DFT results

Within HSE06 (relaxed in HSE06), interstitial H in loosely packed, low-density amorphous InGaZnO4 (4.75 g/cm³) (168-atom supercell, sample 6, E_F at the CBM, referenced to ½H2) (remark: a learned potential made the glass; not checked against measurements; includes a lasting rearrangement of the glass) is found to have a formation energy of a hydroxyl with two nearby trapped electrons at the most stable site in charge state -1 of -0.72 eV.
An O atom (in H3O3Si; bonded to O and Si) of the adsorbed product of the step O-SiH3* + O3 → O-SiH2(OOOH)* (earlier: SiH3(NiPr2) binds at O-H and loses NiPr2 as HNiPr2) on α-cristobalite SiO2(101) with 4.9 single silanols per nm² (coverage 0.61 per nm²) was studied in HSE06 ΔSCF on r2SCAN+rVV10 geometries (remark: not checked against measurements; the product may have lower forms), where its O 1s binding energy shift relative to O bonded to O in gas-phase O3 equals -2.82 eV.